First-principles data

r2SCAN+SOC run on Y5CSe4 (I4/m) finished: electronic density of states near the Fermi level (within about 0.2 eV) = 0.436 states/eV per atom
DFT (r2SCAN) run on Ni2CuZn (Fm-3m, #225), fixed Ni2CuSn cell finished: electronic density of states near the Fermi level (within about 0.2 eV) = 0.334 states/eV per atom, mean Fermi velocity ⟨vF⟩ = 5.181 10⁵ m/s, largest on-site spin moment = 0.000 μ_B
rMS-RPBEl run on Rh3Cu5 (I-4m2, #119) finished: electronic density of states near the Fermi level (within about 0.2 eV) = 0.957 states/eV per atom
LDA (VWN) run on RuAl2 (Fm-3m) finished: electronic density of states near the Fermi level (within about 0.2 eV) = 0.413 states/eV per atom, mean Fermi velocity ⟨vF⟩ = 7.578 10⁵ m/s
DFT (r2SCAN) run on C15 ZrCo2 (Fd-3m), +0.5% biaxial strain in the (001) plane finished: electronic density of states near the Fermi level (within about 0.2 eV) = 1.220 states/eV per atom, strain energy per atom = 0.678 meV atom⁻¹, mean in-plane normal stress in the tension-positive convention = 1.542 GPa
hybrid DFT (HSE06) run on Ni4Co2AuIn3 (Pm), -0.75% biaxial strain in the (001) plane finished: electronic density of states near the Fermi level (within about 0.2 eV) = 0.325 states/eV per atom, spin polarization P close to the Fermi level = -12.12 %, largest on-site spin moment = 2.251 μ_B
mBEEF run on PtCu2 (P-3m1, #164) finished: electronic density of states near the Fermi level (within about 0.2 eV) = 0.331 states/eV per atom, mean Fermi velocity ⟨vF⟩ = 8.712 10⁵ m/s
r2SCAN+rVV10 run on RhCu (P3m1, #156), at p = 2 GPa finished: electronic density of states near the Fermi level (within about 0.2 eV) = 1.005 states/eV per atom, mean Fermi velocity ⟨vF⟩ = 3.522 10⁵ m/s
WC run on Nb2AgCo3 (R-3m, #166) (remark: doubtful: the average over energy may be far from the value at the Fermi level itself, and can even change the other way) finished: electronic density of states near the Fermi level (within about 0.2 eV) = 1.590 states/eV per atom
DFT (r2SCAN) run on cubic perovskite SrTaO3, (110) biaxial strain, ε = +3% finished: electronic density of states near the Fermi level (within about 0.2 eV) = 0.240 states/eV per atom, strain energy per atom = 20.85 meV atom⁻¹, mean in-plane normal stress in the tension-positive convention = 8.394 GPa
rev-vdW-DF2 run on ReF6 (R-3) finished: electronic density of states near the Fermi level (within about 0.2 eV) = 0.975 states/eV per atom, spin polarization P close to the Fermi level = 99.53 %, largest on-site spin moment = 0.775 μ_B
AM05 run on TaRh3Co3Al (Amm2), +0.75% shear strain between [001] and [010] finished: electronic density of states near the Fermi level (within about 0.2 eV) = 0.993 states/eV per atom
WC run on tetragonal CsO2, +2.4% biaxial strain in (001), no Poisson relaxation (remark: doubtful: the average over energy may be far from the value at the Fermi level itself, and can even change the other way) finished: electronic density of states near the Fermi level (within about 0.2 eV) = 2.319 states/eV per atom
DFT (r2SCAN) run on PbSi3 (Pmmn, #59) finished: electronic density of states near the Fermi level (within about 0.2 eV) = 0.024 states/eV per atom
WC run on D022 NbNi3, (001) biaxial strain, ε = +0.75% finished: electronic density of states near the Fermi level (within about 0.2 eV) = 0.430 states/eV per atom, mean Fermi velocity ⟨vF⟩ = 3.953 10⁵ m/s
MS-PBEl run on Heusler MnCo2Si (Fm-3m), +1% biaxial strain in the (111) plane finished: electronic density of states near the Fermi level (within about 0.2 eV) = 0.312 states/eV per atom, mean Fermi velocity ⟨vF⟩ = 4.993 10⁵ m/s, spin polarization P close to the Fermi level = 99.99 %, largest on-site spin moment = 3.060 μ_B [measured: unstrained MnCo2Si (Heusler, Fm-3m): ordered moment = 3.57 μB (for Mn)]
DFT (PBEsol) run on Rh2Pd3 (R-3m) finished: electronic density of states near the Fermi level (within about 0.2 eV) = 1.716 states/eV per atom
hybrid DFT (HSE06) run on NiAs-type VS (P63/mmc) finished: electronic density of states near the Fermi level (within about 0.2 eV) = 0.597 states/eV per atom, mean Fermi velocity ⟨vF⟩ = 4.477 10⁵ m/s
DFT (r2SCAN) run on La3Cu2Ga4 (C2/m, #12) finished: electronic density of states near the Fermi level (within about 0.2 eV) = 0.566 states/eV per atom
mBEEF run on TaCr5 (Cmmm, #65) finished: electronic density of states near the Fermi level (within about 0.2 eV) = 0.581 states/eV per atom
hybrid DFT (HSE06) run on BiTeSe3 (P21/m), at 0.5 GPa finished: electronic density of states near the Fermi level (within about 0.2 eV) = 0.252 states/eV per atom
DFT (r2SCAN) run on IrCo2RuSi4 (Pmmm) finished: electronic density of states near the Fermi level (within about 0.2 eV) = 0.370 states/eV per atom
hybrid DFT (HSE06) run on V2Ni2Au (P4/mbm, #127) finished: electronic density of states near the Fermi level (within about 0.2 eV) = 0.588 states/eV per atom
rVV10 run on Fe2Ga2Se5 (P-3m1, #164), fixed Fe2Ga2S5 cell finished: electronic density of states near the Fermi level (within about 0.2 eV) = 0.848 states/eV per atom, spin polarization P close to the Fermi level = -59.92 %, c11 = 87.25 GPa, c12 = 92.18 GPa, c13 = 60.05 GPa, c33 = 127.3 GPa
r2SCAN+SOC run on La4IrRh3Au2 (Cm, #8), uniaxial ε_[100] = +2.25%, ε⊥ = 0 finished: electronic density of states near the Fermi level (within about 0.2 eV) = 0.612 states/eV per atom
HSE12s+SOC run on PtPd2Au (P4/mmm, #123) finished: electronic density of states near the Fermi level (within about 0.2 eV) = 0.890 states/eV per atom, mean Fermi velocity ⟨vF⟩ = 3.723 10⁵ m/s
DFT-LDA run on Co5Al4Si (P4/mmm, #123) finished: electronic density of states near the Fermi level (within about 0.2 eV) = 0.666 states/eV per atom, largest on-site spin moment = 0.000 μ_B
DFT (PBEsol) run on Zr4TlCdC2 (P-6m2, #187) finished: electronic density of states near the Fermi level (within about 0.2 eV) = 0.583 states/eV per atom
WC run on YCuO3 (R-3c, #167), (0001) biaxial strain, ε = +1.6% finished: electronic density of states near the Fermi level (within about 0.2 eV) = 0.275 states/eV per atom, strain energy per atom = 5.251 meV atom⁻¹, mean in-plane normal stress in the tension-positive convention = 5.255 GPa
WC run on Nb2RuCo3 (R-3m, #166) finished: electronic density of states near the Fermi level (within about 0.2 eV) = 1.519 states/eV per atom
optB86b-vdW run on CaAuBi (P63mc), +3% biaxial strain in the (0001) plane finished: electronic density of states near the Fermi level (within about 0.2 eV) = 0.163 states/eV per atom, strain energy per atom = 18.33 meV atom⁻¹, mean in-plane normal stress in the tension-positive convention = 3.549 GPa
HISS run on Co2Pt3Ni2 (I4mm, #107) finished: electronic density of states near the Fermi level (within about 0.2 eV) = 0.377 states/eV per atom, spin polarization P close to the Fermi level = -36.84 %, largest on-site spin moment = 2.421 μ_B